First-principles data

YPt3P (P4mm) by r2SCAN+SOC -> mean density of states in a window of roughly ±0.4 eV centred on E$_{F}$ 0.458 states/eV per atom
BiSnCu (P6$_{3}$mc, hexagonal) by WC -> mean density of states in a window of roughly ±0.2 eV centred on E$_{F}$ 0.416 states/eV per atom
InAlSc$_{2}$YN$_{5}$ (Cm, monoclinic) by B3PW91 -> calculated bandgap 2.38 eV
ordered Ba$_{0.5}$Sr$_{0.5}$Au$_{2}$AgZn$_{2}$ (C2/m, monoclinic) by DFT-PBEsol -> bulk modulus 71 GPa
SrAuZnSi2 (I-4m2) by DFT-HSE06 -> formation energy -0.43 eV per atom
MoGaO$_{4}$F (P4/nmm, tetragonal), pressure: 8 GPa by DFT-r2SCAN -> calculated bandgap 3.47 eV
Ga$_{5}$IrTa (P4/mmm, tetragonal), in the ZrIrGa$_{5}$ lattice by BEEF-vdW -> mean density of states in a window of roughly ±0.2 eV centred on E$_{F}$ 0.453 states/eV per atom
vanadium(IV) telluride (R3m, rhombohedral) by PBEsol+DMFT -> largest persistent d-electron local moment in the paramagnet 0.766 μ_B, largest instantaneous d-shell magnetic moment 2.012 μ_B, mass enhancement m*/m 1.778
ordered LaPdZn$_{0.5}$Hg$_{0.5}$Ga$_{2}$ (C222, orthorhombic) by DFT-r2SCAN -> V/N 20.3 Å^3/atom
Bi$_{2}$CaS$_{3}$O (Cm, monoclinic) by DFT-PBEsol (remark: without LO-TO splitting) -> highest phonon wavenumber at q = 0 (without LO–TO splitting) 356 cm^-1
WV (Cmmm, orthorhombic) by SCAN -> V/N 14.4 Å^3/atom
ordered Cd$_{0.4}$Hg$_{0.6}$S$_{0.6}$Se$_{0.4}$ (Imm2, orthorhombic) by DFT-r2SCAN -> calculated bandgap 0.21 eV
trigonal Zr3SSeTe4 (P3m1) by DFT (LDA) -> V/N 26.1 Å^3/atom
Ir$_{2}$SrAs$_{2}$ (I4/mmm, tetragonal) by DFT-HSE06 -> V/N 19.9 Å^3/atom
AlW$_{5}$N$_{6}$ (P3m1, trigonal) by DFT-r2SCAN -> formation energy -0.34 eV per atom
OsSi4P4 (P1), -1.5% uniaxial strain along [010] by DFT-r2SCAN -> wavenumber of the lowest-lying optical phonon at the Brillouin zone centre (negative if imaginary) 191.1 cm^-1, mean high-frequency relative permittivity 13.19, directionally averaged long-wavelength refractive index 3.631